Calculations on a surface Ru atom (bonded to 6 Al and 4 Ru, and to 2 I and Ti of the adsorbate; 0.4 Å above the adsorbate-free surface's top heavy atom) beside intact adsorbed TiI4 on clean RuAl(110) slab (1.00 nm⁻² coverage) with r²SCAN on r²SCAN+rVV10 geometries (remark: partly dissociated, with a bond stretched by over 18%; at best metastable, as a reacted form is lower) yield a Bader charge of Ru (ground state) of -1.26 e and a Bader charge of Ru (with the core hole, counting its charge) of -1.15 e. With r²SCAN on r²SCAN+rVV10 geometries, we obtain for a surface Ru atom (bonded to 3 H and 9 Ru, and to C of the adsorbate; level with the adsorbate-free surface's top heavy atom) beside reacted C2H2 (turned into C2H3 (with H from the slab, on Ru)) on Ru(0001), with a full layer of H in fcc hollows (coverage 0.99 per nm²) (remark: other products may be lower) a Bader charge of Ru (ground state) of 0.21 e and a Bader charge of Ru (with the core hole, counting its charge) of -0.10 e.